DFT results

Q: What does r²SCAN+D4 give for ZnSnSb2 (I-42d)?
A: The lattice constant a is 6.286 Å and the lattice constant c is 12.616 Å.
Experimentally, it has a = 6.273, c = 12.546 Å (chalcopyrite, 298 K).